Q: What does DFT (r2SCAN) give for the (1 1 1) surface plane of C15 Co₂Y (top layer a half-occupied layer of Co, then Y)?
A: The work function Φ is 2.60 eV.

Q: What does RPA+ on r2SCAN's orbitals give for H hopping between interstitial positions in ordered zinc blende Si₀.₅Ge₀.₅ (charge state -1)?
A: The 3D migration barrier is 0.89 eV.

Task: estimate the r2SCAN with HSE06 band edges result for Na vacancy in NaBa4Sb3O12 in Im-3m (remark: further charges may be stable).
Answer: E_ZPL (electron capture, initial charge 0) 2.90 eV, reorganization energy for electron capture by the q = 0 defect 1.14 eV, average phonon energy for electron capture in charge state 0 53 meV, lower-bound estimate of the Huang–Rhys parameter S for electron trapping in charge state 0 21.5, classical activation energy for non-radiative electron capture by a centre of charge 0 0.68 eV and peak emission energy Eem for electron capture at charge 0 (if radiative) 1.76 eV

Q: What does r2SCAN with HSE06 band edges give for O on Br's site in Ba2(BO3)Br in P-3m1?
A: The free-to-bound emission linewidth at room temperature (electron capture in charge state 0) is 0.63 eV.

Task: estimate the r2SCAN+rVV10 with HSE06 band edges result for Ga on Ag's site in Ag2GaAlSe4 in I-4 (site 2a at 0 0 0) (remark: further charges may be stable).
Answer: number of unpaired spins in charge state +2 0.00, number of unpaired spins in charge state +1 1 and number of unpaired spins in charge state 0 0.00

Task: estimate the DFT (r2SCAN) result for the (1 0 1) surface plane of Hf₂In in I4/mmm (top layer a half-occupied layer of In, then Hf).
Answer: surface energy per unit area 1.75 J m-2

Task: estimate the DD-RSH-CAM result for a Ge dopant on a P site (Ge_P) in calcium monophosphide in P6̄2m (Wyck. 4h, x/a = 1/3, y/b = 2/3, z/c = 0.2).
Answer: (1+/0) thermodynamic transition level above the valence band edge 0.26 eV, (1+/0) thermodynamic transition level below the conduction band edge 0.91 eV, (0/1-) thermodynamic transition level above the valence band edge 0.67 eV and (0/1-) thermodynamic transition level below the conduction band edge 0.50 eV

Task: estimate the hybrid DFT (HSE06) result for the (11-1) surface of Cu2Ga2Se3S in C2 (ending in GaSe2 over Cu, from the bulk band edges).
Answer: ionization potential (IP) 5.72 eV

Q: What does r2SCAN+rVV10 give for the (100) surface of TlGaI4 in P21/c (ending in 2 I over Tl)?
A: The direction-averaged surface stress (tensile positive) is 0.2 N/m.

Q: What does r2SCAN with HSE06 band edges give for a missing N atom (v_N) in MgN₅O₂P₃Sr in P2₁/c (crystallographic site 4e, x/a = 0.32, y/b = 0.02, z/c = 0.7) (remark: further charges may be stable)?
A: The number of unpaired spins in charge state +1 is 0.00, the number of unpaired spins in charge state 0 is 1 and the number of unpaired spins in charge state -1 is 0.00.

Q: What does DFT (r2SCAN) give for the (1 0 1) surface plane of As₂Mn₃ in C2/m (top layer a half-occupied layer of Mn, then a half-occupied layer of Mn, As, As, 2 Mn, a half-occupied layer of Mn, a half-occupied layer of Mn and As)?
A: The direction-averaged surface stress (tensile positive) is 0.7 N/m.

Q: What does r2SCAN+rVV10 give for the (1 0 0) surface plane of bismuth trisulfide in C2/m (top layer S, then S and Bi)?
A: The direction-averaged surface stress (tensile positive) is 0.4 N/m.

Task: estimate the hybrid DFT (HSE06) result for a Eu dopant on a Zn site (Eu_Zn) in zinc aluminum sulfide in Fd3̄m.
Answer: (1+/0) thermodynamic transition level above the valence band edge 0.95 eV and (1+/0) thermodynamic transition level below the conduction band edge 2.48 eV

Q: What does r2SCAN+rVV10 with HSE06 band edges give for Sn on Cd's site in Cd2Sn2SbP3 in C2 (remark: further charges may be stable)?
A: The (2+/1+) thermodynamic transition level above the valence band edge is 0.66 eV, the (2+/1+) thermodynamic transition level below the conduction band edge is 0.14 eV, the (1+/0) thermodynamic transition level above the valence band edge is 0.74 eV and the (1+/0) thermodynamic transition level below the conduction band edge is 0.06 eV.

Q: What does DFT (r2SCAN) give for a dilute F solute on P's site in CaPd2P2 in I4/mmm?
A: The E_sol at the solubility limit is 3.29 eV and the relaxation volume ΔV_rel is 11.2 Å³ per solute atom.

Task: estimate the r2SCAN+rVV10 result for the (0 1 0) surface plane of ordered Mg₀.₂₅Cd₀.₇₅Te in Amm2 (top layer MgCdTe₂, then Cd₂Te₂, from the bulk band edges).
Answer: electron affinity χ 4.08 eV